Calculated properties

## C3N6Y2 [R-3c], +3.6% biaxial strain in the (0001) plane
PBEsol results
energy relative to the unstrained structure: 11.42 meV per atom
mean in-plane stress (negative in compression): 3.281 GPa

## monoclinic tungsten(VI) oxide [P21/c], +3% shear strain between [010] and [001]
MACE-MPA-0 (machine-learned potential) results
remark: doubtful
energy relative to the unstrained structure: 1.853 meV per atom
σ_shear: 1.529 GPa

## CdGeMg [F-43m], +0.75% uniaxial strain along [111]
HSE06 results
energy relative to the unstrained structure: 0.390 meV per atom
stress along the uniaxial loading direction (positive for tension): 0.741 GPa

## Co6CuTa [P4/mmm], +3% uniaxial strain along [001], other dimensions held
EAM (force field) results
energy relative to the unstrained structure: 7.060 meV per atom
stress along the uniaxial loading direction (positive for tension): 6.170 GPa

## InIr2Y [P63/mmc], +4.5% uniaxial strain along [1-100]
PBEsol results
energy relative to the unstrained structure: 7.817 meV per atom
stress along the uniaxial loading direction (positive for tension): 1.318 GPa

## AsB4P3 [I-42m], -3% uniaxial strain along [001]
PBEsol results
energy relative to the unstrained structure: 10.11 meV per atom
stress along the uniaxial loading direction (positive for tension): -8.765 GPa

## Hf3PtS2Se6 [P2/m], -0.5% uniaxial strain along [010]
PET-OMat-S+D3(BJ) (machine-learned potential) results
energy relative to the unstrained structure: 0.229 meV per atom
stress along the uniaxial loading direction (positive for tension): -0.623 GPa

## CN4NbZr4 [R3m], +3.6% biaxial strain in the (0001) plane
r²SCAN results
energy relative to the unstrained structure: 45.98 meV per atom
mean in-plane stress (negative in compression): 16.36 GPa

## Pb2CdSnSe2S2 [Pm], -1.6% biaxial strain in the (100) plane
r²SCAN results
energy relative to the unstrained structure: 3.279 meV per atom
mean in-plane stress (negative in compression): -1.281 GPa

## FeB-type manganese monoboride, +1.5% biaxial strain in the (010) plane, other dimensions held
SevenNet-0 (machine-learned potential) results
energy relative to the unstrained structure: 5.277 meV per atom
mean in-plane stress (negative in compression): 6.585 GPa

## BaCuMg [P4/nmm], +2% biaxial strain in the (001) plane, other dimensions held
PBEsol results
remark: doubtful
energy relative to the unstrained structure: 3.171 meV per atom

## SC16 GaAs [Pa-3], +2% uniaxial strain along [110], other dimensions held
bond-order (force field) results
energy relative to the unstrained structure: 1.738 meV per atom
stress along the uniaxial loading direction (positive for tension): 2.528 GPa

## antifluorite dimagnesium carbide, +2% uniaxial strain along [111]
vdW-DF-cx results
energy relative to the unstrained structure: 2.209 meV per atom
stress along the uniaxial loading direction (positive for tension): 2.110 GPa

## RbPbBi [P63mc], +3% biaxial strain in the (11-20) plane
PET-OMAD-S (machine-learned potential) results
energy relative to the unstrained structure: 5.615 meV per atom
mean in-plane stress (negative in compression): 0.765 GPa

## Cs2PbS4Zn2 [C2/m], +1.6% biaxial strain in the (001) plane
PET-OMat-S (machine-learned potential) results
energy relative to the unstrained structure: 2.579 meV per atom
mean in-plane stress (negative in compression): 0.873 GPa

## B3 magnesium telluride, -4.5% uniaxial strain along [111]
PET-MAD-S 1.6 (machine-learned potential) results
energy relative to the unstrained structure: 9.853 meV per atom
stress along the uniaxial loading direction (positive for tension): -2.049 GPa

## PbSe5Sn4 [C2/m], +1.2% biaxial strain in the (001) plane
SevenNet-l3i5 (machine-learned potential) results
energy relative to the unstrained structure: 1.902 meV per atom
mean in-plane stress (negative in compression): 0.898 GPa

## In2S3 [Cc], -1.5% uniaxial strain along [010]
MACE-MPA-0 (machine-learned potential) results
energy relative to the unstrained structure: 0.579 meV per atom
stress along the uniaxial loading direction (positive for tension): -0.450 GPa

## Ga3Al2As5 [I-4m2], -2% biaxial strain in the (001) plane
PBEsol results
energy relative to the unstrained structure: 6.823 meV per atom
mean in-plane stress (negative in compression): -2.404 GPa

## Cu4Ge4Y3 [Immm], +3% uniaxial strain along [001]
HSE06 results
energy relative to the unstrained structure: 8.845 meV per atom
stress along the uniaxial loading direction (positive for tension): 5.226 GPa

## Zr2HfPdSi4 [Pm], +2.4% uniaxial strain along [100]
MACE-MPA-0 (machine-learned potential) results
energy relative to the unstrained structure: 3.908 meV per atom
stress along the uniaxial loading direction (positive for tension): 2.934 GPa

## wolframite-type iron tungstate, +0.75% biaxial strain in the (001) plane
MACE-MPA-0 (machine-learned potential) results
energy relative to the unstrained structure: 0.784 meV per atom
mean in-plane stress (negative in compression): 1.414 GPa

## bcc chromium, -0.5% biaxial strain in the (001) plane
MEAM (force field) results
energy relative to the unstrained structure: 0.720 meV per atom
mean in-plane stress (negative in compression): -1.935 GPa

## Cl4GaHg [P-1], +2.4% uniaxial strain along [100], other dimensions held
LDA results
energy relative to the unstrained structure: 1.564 meV per atom
stress along the uniaxial loading direction (positive for tension): 0.835 GPa